| Crystal | Case | Method | Remark | Result |
|---|---|---|---|---|
| solid MnSn(CO)5Cl3 | molecular crystal, space group P21/c, 8 formula units per primitive cell | r²SCAN+rVV10//rev-vdW-DF2 | the same calculation in rev-vdW-DF2 missed its lab check on differences between like compounds | electronic energy change on sublimation (no vibrational terms) 110.4 kJ/mol; enthalpy of sublimation at 298 K 104.6 kJ/mol |
| sublimation Al2(CH2SiMe3)4(dmae)2(s) → Al2(CH2SiMe3)4(dmae)2(g) (CH2SiMe3 has SMILES C[Si](C)(C)[CH2-]) | hypothetical molecular crystal, C2/c, primitive cell containing 2 f.u., structure prototype: the In analog | r²SCAN-D4//rev-vdW-DF2 | the same calculation in rev-vdW-DF2 missed its lab check on differences between like compounds | electronic energy change on sublimation (no vibrational terms) 158.1 kJ/mol; sublimation enthalpy at 298 K from the static energy with a −2RT correction 153.2 kJ/mol; D4 dispersion correction to the static sublimation energy 112.1 kJ/mol |
| sublimation Hg2(S2CNEt2)4(s) → Hg2(S2CNEt2)4(g) | molecular solid crystallizing in P21/c, primitive cell containing 2 formula units | PBE0-D4//rev-vdW-DF2 | the same calculation in rev-vdW-DF2 missed its lab check on differences between like compounds | electronic energy change on sublimation (no vibrational terms) 228.4 kJ/mol; sublimation enthalpy at 298 K from the static energy with a −2RT correction 223.4 kJ/mol; D4 dispersion correction to the static sublimation energy 228.8 kJ/mol |
| solid Al(hmds)2(C7H13N)H (C7H13N has SMILES C1CN2CCC1CC2) | hypothetical molecular crystal, P-1, primitive cell containing 2 f.u., structure prototype: the Ga analog | r²SCAN-D4//rev-vdW-DF2 | the same calculation in rev-vdW-DF2 missed its lab check on differences between like compounds | electronic energy change on sublimation (no vibrational terms) 129.5 kJ/mol; enthalpy of sublimation at 298 K 127.0 kJ/mol; D4 dispersion correction to the static sublimation energy 91.2 kJ/mol |
| sublimation Ag4(C6H14PSSe)4(s) → Ag4(C6H14PSSe)4(g) (C6H14PSSe has SMILES CC(C)P(=S)([Se-])C(C)C) | molecular crystal, P21/c, Z = 4 (primitive cell), ordered model of the disordered structure | r²SCAN-D4//rev-vdW-DF2 | the same calculation in rev-vdW-DF2 missed its lab check on differences between like compounds | electronic energy change on sublimation (no vibrational terms) 224.3 kJ/mol; sublimation enthalpy at 298 K from the static energy with a −2RT correction 219.3 kJ/mol; D4 dispersion correction to the static sublimation energy 164.1 kJ/mol |
| sublimation 1/3 Cu3(C5BrF6N2)3(s) → CuBrC5F6N2(g) (C5BrF6N2 has SMILES FC(F)(F)c1n[n-]c(C(F)(F)F)c1Br) | molecular crystal, P21/c, Z = 8 (primitive cell), ordered model of the disordered structure | r²SCAN+rVV10//rev-vdW-DF2 | the same calculation in rev-vdW-DF2 missed its lab check on differences between like compounds | electronic energy change on sublimation (no vibrational terms) 334.3 kJ/mol; sublimation enthalpy at 298 K from the static energy with a −2RT correction 329.3 kJ/mol |
| sublimation Ga2(C4H7O3)2(Me)4(s) → Ga2(C4H7O3)2(Me)4(g) (C4H7O3 has SMILES COC(=O)C(C)[O-]) | crystal type: molecular, space group: P21, formula units per primitive cell: 2 | r²SCAN-D4//rev-vdW-DF2 | the same calculation in rev-vdW-DF2 missed its lab check on differences between like compounds | electronic energy change on sublimation (no vibrational terms) 114.3 kJ/mol; enthalpy of sublimation at 298 K 109.5 kJ/mol; D4 dispersion correction to the static sublimation energy 71.8 kJ/mol |
| the sublimation La2(C2H12B2N)6(s) → La2(C2H12B2N)6(g) (C2H12B2N has SMILES [BH3-][N+]([BH3-])(C)C) | molecular crystal, space group Pna21, 4 formula units per primitive cell, hypothetical packing copied from the Y analogue | r²SCAN-D4//rev-vdW-DF2 | the same calculation in rev-vdW-DF2 missed its lab check on differences between like compounds | electronic energy change on sublimation (no vibrational terms) 143.9 kJ/mol; sublimation enthalpy at 298 K from the static energy with a −2RT correction 138.9 kJ/mol; D4 dispersion correction to the static sublimation energy 111.6 kJ/mol |
| solid Lu(C11H24N3)(C5H5)2 (C11H24N3 has SMILES CC(C)[N-]C(=NC(C)(C)C)NC(C)C) | molecular crystal, space group Pbca, 8 formula units per primitive cell, hypothetical packing copied from the Yb analogue | r²SCAN-D4//rev-vdW-DF2 | the same calculation in rev-vdW-DF2 missed its lab check on differences between like compounds | electronic energy change on sublimation (no vibrational terms) 120.1 kJ/mol; sublimation enthalpy at 298 K from the static energy with a −2RT correction 115.2 kJ/mol; D4 dispersion correction to the static sublimation energy 79.3 kJ/mol |